Relaxed structures from a DFT study of SiBrI2 adsorbed on Si-terminated ZrSi2(021) (axes c < a < b)

They can include metastable forms and reference structures, such as a clean host or a free molecule. Learned potentials proposed many of the starting structures, and made any amorphous part.

A slab (BrI2Si37Zr18), relaxed in rev-vdW-DF2 with the first 30 atoms held:
58
Lattice="9.9472 0 0 -3.7619 9.2084 0 0 0 25" pbc="T T F"
Si 2.498 0.55 6
Si 4.559 3.619 6
Si 6.621 6.689 6
Si 7.399 1.712 6.352
Si -0.487 4.781 6.352
Si 1.575 7.851 6.352
Zr 9.669 0.187 7.045
Zr 1.783 3.256 7.045
Zr 3.845 6.326 7.045
Zr 4.782 1.242 7.301
Zr 6.844 4.311 7.301
Zr -1.041 7.381 7.301
Si -0.833 2.787 7.994
Si 1.229 5.856 7.994
Si 3.291 8.926 7.994
Si 2.007 0.879 8.345
Si 4.068 3.949 8.345
Si 6.13 7.018 8.345
Si 5.917 2.707 9.291
Si -1.969 5.777 9.291
Si 0.093 8.846 9.291
Si 8.756 0.8 9.642
Si 0.871 3.869 9.642
Si 2.932 6.939 9.642
Zr 3.141 2.345 10.335
Zr 5.202 5.414 10.335
Zr -2.683 8.484 10.335
Zr 6.14 0.33 10.591
Zr 8.202 3.4 10.591
Zr 0.316 6.469 10.591
Si 0.513 1.887 11.263
Si 2.56 4.947 11.258
Si 4.632 8.024 11.281
Si 5.399 3.047 11.655
Si -2.461 6.125 11.661
Si -0.433 9.187 11.677
Si 7.229 1.82 12.576
Si -0.656 4.901 12.59
Si 1.399 7.972 12.593
Si 2.246 2.969 12.939
Si 4.263 5.954 12.984
Si -3.53 9.132 13.032
Zr 4.554 1.406 13.646
Zr 6.634 4.429 13.629
Zr -1.237 7.534 13.737
Zr 3.727 8.64 13.822
Zr -0.395 2.494 13.857
Zr 1.663 5.567 13.867
Si 5.972 7.058 14.275
Si 1.874 1.118 14.519
Si 3.839 4.021 14.523
Si 7.026 1.955 14.909
Si -0.858 5.003 14.931
Si 1.254 8.121 14.934
Si 5.889 7.117 16.586
I -1.66 7.927 16.969
Br 4.459 8.551 17.583
I 5.724 4.931 17.751

A slab (BrI2Si37Zr18), relaxed in rev-vdW-DF2 with the first 30 atoms held:
58
Lattice="9.9472 0 0 -3.7619 9.2084 0 0 0 25" pbc="T T F"
Si 2.498 0.55 6
Si 4.559 3.619 6
Si 6.621 6.689 6
Si 7.399 1.712 6.352
Si -0.487 4.781 6.352
Si 1.575 7.851 6.352
Zr 9.669 0.187 7.045
Zr 1.783 3.256 7.045
Zr 3.845 6.326 7.045
Zr 4.782 1.242 7.301
Zr 6.844 4.311 7.301
Zr -1.041 7.381 7.301
Si -0.833 2.787 7.994
Si 1.229 5.856 7.994
Si 3.291 8.926 7.994
Si 2.007 0.879 8.345
Si 4.068 3.949 8.345
Si 6.13 7.018 8.345
Si 5.917 2.707 9.291
Si -1.969 5.777 9.291
Si 0.093 8.846 9.291
Si 8.756 0.8 9.642
Si 0.871 3.869 9.642
Si 2.932 6.939 9.642
Zr 3.141 2.345 10.335
Zr 5.202 5.414 10.335
Zr -2.683 8.484 10.335
Zr 6.14 0.33 10.591
Zr 8.202 3.4 10.591
Zr 0.316 6.469 10.591
Si 0.51 1.882 11.265
Si 2.569 4.957 11.302
Si 4.636 8.039 11.257
Si -2.469 6.128 11.649
Si 5.41 3.027 11.652
Si -0.419 9.198 11.675
Si 7.227 1.819 12.584
Si -0.638 4.895 12.577
Si 1.401 7.957 12.594
Si 2.217 2.884 13.041
Si 4.346 6.081 12.982
Si -3.591 9.067 12.953
Zr 6.659 4.459 13.597
Zr 4.567 1.365 13.718
Zr -1.272 7.527 13.652
Zr -0.401 2.486 13.854
Zr 1.658 5.555 13.893
Zr 3.725 8.636 13.865
Si 4.004 4.076 14.26
Si 1.738 0.917 14.53
Si 5.969 7.187 14.531
Si 7.046 1.975 14.922
Si -0.89 5.022 14.903
Si 1.206 8.075 14.93
Si 4.015 4.143 16.562
I 4.081 1.628 17.009
I 1.872 5.149 17.377
Br 5.705 5.021 17.756

A slab (BrI2Si37Zr18), relaxed in rev-vdW-DF2 with the first 30 atoms held:
58
Lattice="9.9472 0 0 -3.7619 9.2084 0 0 0 25" pbc="T T F"
Si 2.498 0.55 6
Si 4.559 3.619 6
Si 6.621 6.689 6
Si 7.399 1.712 6.352
Si -0.487 4.781 6.352
Si 1.575 7.851 6.352
Zr 9.669 0.187 7.045
Zr 1.783 3.256 7.045
Zr 3.845 6.326 7.045
Zr 4.782 1.242 7.301
Zr 6.844 4.311 7.301
Zr -1.041 7.381 7.301
Si -0.833 2.787 7.994
Si 1.229 5.856 7.994
Si 3.291 8.926 7.994
Si 2.007 0.879 8.345
Si 4.068 3.949 8.345
Si 6.13 7.018 8.345
Si 5.917 2.707 9.291
Si -1.969 5.777 9.291
Si 0.093 8.846 9.291
Si 8.756 0.8 9.642
Si 0.871 3.869 9.642
Si 2.932 6.939 9.642
Zr 3.141 2.345 10.335
Zr 5.202 5.414 10.335
Zr -2.683 8.484 10.335
Zr 6.14 0.33 10.591
Zr 8.202 3.4 10.591
Zr 0.316 6.469 10.591
Si 0.492 1.881 11.256
Si 2.57 4.971 11.298
Si 4.628 8.015 11.265
Si 5.443 3.06 11.645
Si -0.382 9.152 11.63
Si -2.477 6.095 11.664
Si 7.26 1.825 12.579
Si -0.623 4.885 12.585
Si 1.442 7.928 12.59
Si -3.602 9.09 12.939
Si 2.241 2.981 12.967
Si 4.364 6.022 13.072
Zr 4.619 1.366 13.567
Zr -1.235 7.487 13.624
Zr 6.659 4.445 13.713
Zr -0.387 2.49 13.88
Zr 3.752 8.636 13.855
Zr 1.694 5.567 13.992
Si 1.96 0.905 14.278
Si 3.956 3.938 14.361
Si 6.02 7.223 14.549
Si 7.01 1.929 14.919
Si -0.848 5.038 14.92
Si 1.201 8.156 14.915
I 0.817 1.622 16.5
Si 3.709 3.61 16.715
I 6.092 4.95 16.806
Br 2.144 5.491 16.896

A slab (BrI2Si37Zr18), relaxed in rev-vdW-DF2 with the first 30 atoms held:
58
Lattice="9.9472 0 0 -3.7619 9.2084 0 0 0 25" pbc="T T F"
Si 2.498 0.55 6
Si 4.559 3.619 6
Si 6.621 6.689 6
Si 7.399 1.712 6.352
Si -0.487 4.781 6.352
Si 1.575 7.851 6.352
Zr 9.669 0.187 7.045
Zr 1.783 3.256 7.045
Zr 3.845 6.326 7.045
Zr 4.782 1.242 7.301
Zr 6.844 4.311 7.301
Zr -1.041 7.381 7.301
Si -0.833 2.787 7.994
Si 1.229 5.856 7.994
Si 3.291 8.926 7.994
Si 2.007 0.879 8.345
Si 4.068 3.949 8.345
Si 6.13 7.018 8.345
Si 5.917 2.707 9.291
Si -1.969 5.777 9.291
Si 0.093 8.846 9.291
Si 8.756 0.8 9.642
Si 0.871 3.869 9.642
Si 2.932 6.939 9.642
Zr 3.141 2.345 10.335
Zr 5.202 5.414 10.335
Zr -2.683 8.484 10.335
Zr 6.14 0.33 10.591
Zr 8.202 3.4 10.591
Zr 0.316 6.469 10.591
Si 0.505 1.888 11.31
Si 2.575 4.961 11.267
Si 4.627 8.018 11.267
Si -0.401 9.179 11.639
Si 5.415 3.056 11.656
Si -2.481 6.109 11.655
Si 7.252 1.828 12.585
Si -0.649 4.874 12.584
Si 1.408 7.963 12.591
Si 2.284 2.99 13.022
Si 4.312 6.013 12.962
Si -3.605 9.034 13.019
Zr 4.596 1.39 13.617
Zr -1.249 7.498 13.613
Zr 6.621 4.461 13.652
Zr -0.396 2.494 13.921
Zr 1.671 5.569 13.863
Zr 3.724 8.626 13.863
Si 1.926 0.929 14.291
Si 3.918 4.137 14.532
Si 5.901 7.088 14.531
Si 7.004 1.952 14.914
Si -0.859 5.059 14.913
Si 1.189 8.109 14.93
Si 1.789 1.017 16.597
Br -0.07 2.294 17.044
I 3.76 2.079 17.684
I -2.248 8.025 17.721

A slab (BrI2Si37Zr18), relaxed in rev-vdW-DF2 with the first 30 atoms held:
58
Lattice="9.9472 0 0 -3.7619 9.2084 0 0 0 25" pbc="T T F"
Si 2.498 0.55 6
Si 4.559 3.619 6
Si 6.621 6.689 6
Si 7.399 1.712 6.352
Si -0.487 4.781 6.352
Si 1.575 7.851 6.352
Zr 9.669 0.187 7.045
Zr 1.783 3.256 7.045
Zr 3.845 6.326 7.045
Zr 4.782 1.242 7.301
Zr 6.844 4.311 7.301
Zr -1.041 7.381 7.301
Si -0.833 2.787 7.994
Si 1.229 5.856 7.994
Si 3.291 8.926 7.994
Si 2.007 0.879 8.345
Si 4.068 3.949 8.345
Si 6.13 7.018 8.345
Si 5.917 2.707 9.291
Si -1.969 5.777 9.291
Si 0.093 8.846 9.291
Si 8.756 0.8 9.642
Si 0.871 3.869 9.642
Si 2.932 6.939 9.642
Zr 3.141 2.345 10.335
Zr 5.202 5.414 10.335
Zr -2.683 8.484 10.335
Zr 6.14 0.33 10.591
Zr 8.202 3.4 10.591
Zr 0.316 6.469 10.591
Si 0.512 1.883 11.265
Si 2.574 4.962 11.255
Si 4.627 8.019 11.254
Si 5.389 3.049 11.673
Si -2.484 6.137 11.673
Si -0.412 9.185 11.681
Si 7.216 1.833 12.586
Si -0.667 4.905 12.586
Si 1.401 7.968 12.587
Si 4.284 6.032 12.915
Si 2.298 3.013 13.001
Si -3.62 9.011 13.001
Zr 6.604 4.473 13.64
Zr 4.588 1.395 13.742
Zr -1.257 7.503 13.742
Zr -0.399 2.495 13.778
Zr 1.658 5.562 13.857
Zr 3.726 8.639 13.857
Si 1.847 0.987 14.245
Si 3.936 4.191 14.514
Si 5.857 7.049 14.513
Si 7.09 1.992 14.927
Si -0.863 4.962 14.927
Si 1.245 8.073 14.93
Si 1.872 0.975 16.552
I 4.243 1.802 16.986
I -1.763 7.676 16.986
Br 0.441 1.935 17.988
